Calculated properties

| compound | case | functional | remark | Fermi level above the monoclinic HfO2 VBM at which charge states +3 and +2 have equal formation energy [eV] |
|---|---|---|---|---|
| near-interface V_O–H defect in the m-HfO2(001)/a-SiO2 stack | 0.7 Å into the monoclinic HfO2 from interface 1 | TASK | one site in one model; a metastable level in HSE06; the passivant doesn't stay bonded at the defect; a nearby site is lower; a lower state of another sort isn't counted; includes a wider rearrangement of the stack; its depth differs with its charge; the same calculation in HSE06 missed its lab check | 5.10 |